First-principles data

| formula | space group | method | shear modulus (VRH average) [GPa] | Young's modulus E in the Hill approximation [GPa] | elastic constant C11 [GPa] | elastic constant C12 [GPa] | elastic constant C13 [GPa] | elastic constant C33 [GPa] |
|---|---|---|---|---|---|---|---|---|
| CuIr₂Sc₃ | P4/mmm, No. 123 | DFT-PBEsol | 67.40 | 174.8 | 238.6 | 94.20 | 106.3 | 203.2 |
| TiSi4C5 | I-4m2 | PET-OMAD-S (machine-learned potential) | 97.09 | 250.7 | 423.1 | 40.90 | 134.2 | 336.7 |